{"compound": "free pair of neutral rhodium atoms", "system": "energies in the center-of-mass system, classical scattering by the repulsive branch of the lowest state identified", "method": "scalar-relativistic MP2", "remark": "not checked against measurements; less sure, as one determinant describes the pair poorly; far from CCSD(T), as second order isn't enough", "MTCS at 1000 eV [Å²]": 1.81, "MTCS at 3000 eV [Å²]": 0.994}
{"compound": "gaseous IrCl(CO)3", "method": "ωB97M-V//PBE0-D3(BJ)", "ground-state spin multiplicity": 1}
{"compound": "CH/W(110)", "system": "surface cell area 1.14 nm²", "method": "r²SCAN+rVV10//rev-vdW-DF2", "remark": "at best metastable in rev-vdW-DF2; lies above a mixture of thinner and denser layers in rev-vdW-DF2", "mean formation energy per adsorbate at 11.4 per nm², against CH₄(g) and H₂(g) [eV]": 0.67}
{"compound": "Al adatom on the Al/Lu-terminated (111) surface of Cu3Au-type Al₃Lu", "system": "non-reconstructed surface", "method": "RPBE", "remark": "not checked against measurements; this ideal face wouldn't be stable in equilibrium", "effective formation energy at 300 °C relative to the stoichiometric bulk crystal [eV]": -0.12}
{"compound": "ferroelectric orthorhombic (Pca2_1) ZrO₂(111) sandwiched between short-circuited Rh(111) electrodes", "system": "single-domain slab with 6 cation planes, fcc rhodium strained to fit it, atomically abrupt interfaces, polarization measured from the cubic fluorite structure", "method": "LDA on r²SCAN+rVV10 geometries", "remark": "the same calculation in r2SCAN+rVV10 missed its lab check; includes any change in the interface's bonding", "n-type Schottky barrier for P away from the electrode relative to P toward it [eV]": -0.10}
{"compound": "gaseous InH(NMe3)", "system": "name: hydrido(trimethylamine)indium", "method": "CCSD(T)//ωB97X-D3(BJ)", "remark": "not checked against measurements; the ion is at best metastable", "anion VDE (anion is a weakly bound complex of fragments) [eV]": 0.35}
{"compound": "B-Nb₂O₅", "space_group": "C2/c", "system": "B interstitial defect", "method": "DD-RSH-CAM", "remark": "a lower state may be missing; this method missed its lab check on levels", "ZPL (h⁺ capture at q = +2) [eV]": 3.88, "reorganisation energy λ for hole capture by a centre of charge +2 [eV]": 0.92, "mean phonon energy ħω for hole capture at q = +2 [meV]": 96, "lower bound on the HR factor for hole capture at charge +2": 9.7, "classical hole capture barrier (q = +2) [eV]": 2.36, "PL peak position for radiative hole capture by the +2 charge state [eV]": 2.95}
{"compound": "amorphous In-Ga-Zn-O (In:Ga:Zn = 4:1:1)", "system": "O atom (bonded to 3 In and 1 Zn at 2.10 to 2.26 Å), no defects, quench #3", "method": "r²SCAN with semicore states", "remark": "such values missed their lab check; a learned potential made the glass", "¹⁷O quadrupole coupling constant (C_Q) [MHz]": 2.41}
{"compound": "GaAs(110) surface with every topmost Ga capped by one OH and every topmost As by one H", "method": "r²SCAN ΔSCF on r²SCAN+rVV10 geometries", "remark": "its lab check passed, but had no case like this; the surface is metastable, as it has a lower form; its calibration, in a metal, may not carry over", "interior Ga 2p3/2 BE (depth ≈ 5 Å, vs. E_vac, one-point calibration to experiment) [eV]": 1121.82, "interior As 3d5/2 BE (depth ≈ 5 Å, vs. E_vac, one-point calibration to experiment) [eV]": 45.80}
{"compound": "elementary step SiCl₂* → SiCl* + Cl* at the Ni/Si-terminated (111) surface of NiSi", "method": "rev-vdW-DF2", "remark": "not checked against measurements", "reaction energy at infinite separation of the adsorbed species [eV]": -0.84}
{"compound": "amorphous In-Ga-Zn-O (In:Ga:Zn = 1:1:2)", "system": "O atom (bonded to 3 In; 2.70 Å from the defect) at an O vacancy holding two H (charge 0; as two H on metals; the missing O was bonded to 3 In and 1 Zn; nearest metals In at 2.1 Å, Zn at 2.3 Å, In at 2.5 Å, In at 2.6 Å and Zn at 3.4 Å)", "method": "DFT-r2SCAN", "remark": "not checked against measurements; a learned potential made the glass; includes a lasting rearrangement of the glass; with the core hole its sign may differ", "initial-state ΔBE(O 1s) vs. the O mean in the defect-free film [eV]": -0.30, "initial-state O 1s core-level binding energy shift relative to the same atom in the defect-free structure [eV]": -0.02}
{"compound": "the gas-phase oxidative addition Ir(acac)(CO)2 + SiH2Cl2 → Ir(SiH2Cl)(acac)Cl(CO)2", "system": "acac: acetylacetonate", "method": "ωB97M-V//ωB97X-D3(BJ)", "remark": "this method missed its lab check on activation energies; part of the path wasn't followed, so the barrier may be higher", "singlet TS enthalpy relative to isolated reactants (T = 298 K) [kJ mol⁻¹]": 75.8}
{"compound": "adsorbate-free Mo (110) facet", "system": "surface Mo atom (bonded to 10 Mo, and to F of the adsorbate; level with the adsorbate-free surface's top heavy atom; one of 6 alike) beside reacted NF3 (split into N (on Mo) and 3 × F (on Mo)), coverage 0.89 × 10¹⁴ cm⁻²", "method": "r²SCAN on r²SCAN+rVV10 geometries", "remark": "other products may be lower", "Q_Bader of Mo (ground state) [e]": 0.20, "final-state Bader charge of Mo, including the core-hole charge [e]": -0.22, "initial-state Mo 3d5/2 CLS range over like atoms (max − min) [eV]": 0.09}
{"compound": "α-cristobalite SiO2(101) with 4.9 single silanols per nm²", "system": "C atom (bonded to H and 3 C; one of 3 alike) of intact adsorbed Al(iBu)3, coverage 0.61 per nm²", "method": "r²SCAN on r²SCAN+rVV10 geometries", "Q_Bader of C (ground state) [e]": 0.09, "final-state Bader charge of C, including the core-hole charge [e]": -1.05, "increase in the adsorbate's Bader electron population with the core hole (an overestimate of the charge transfer)": 0.06, "initial-state C 1s CLS range over like atoms (max − min) [eV]": 0.60}
{"compound": "aqueous-phase dissociation according to [Cu(NH₂OH)(H₂O)₃]⁺ ⇄ H⁺ + [Cu(NH₂OH)(OH)] + 2 H₂O", "system": "ligand, in any protonation state: hydroxylamine", "method": "LC-ωPBE-D3(BJ)/SMD//B3LYP-D4 with no outer waters and a literature proton hydration energy", "remark": "the same calculation in ωB97M-V/SMD missed its lab check; the method's mean absolute error on like measurements is 4.1 log units", "negative base-10 logarithm of the acid dissociation constant at 25 °C": 6.5}
{"compound": "GaInO₄Zn", "space_group": "R3m", "system": "Be substituting for Ga, ordered approximant, net defect charge -1 e", "method": "DFT-HSE06", "remark": "its small supercell probably lowers the symmetry", "separation between beryllium and its 5th closest neighboring oxygen atom [Å]": 3.07, "spring constant along the line from beryllium to the 5th closest oxygen atom [eV/Å²]": -1.0}